α-cristobalite SiO2(101) with 4.9 single silanols per nm², loss peak (mostly the bend of OH bonded to Hf and Si) in the infrared difference spectrum (after less before, reacting groups only, field normal to the surface, 20 cm-1 line width) of the step O-HfCl3* + O → O-HfOCl2* + Cl (earlier: HfCl4 binds at O-H and loses Cl as HCl), 1.6 nm² cell | r2SCAN+rVV10 (remark: not checked against measurements; the product may have lower forms) | lost infrared intensity, normalised to one cell and quoted for a single line of matching height 140 km/mol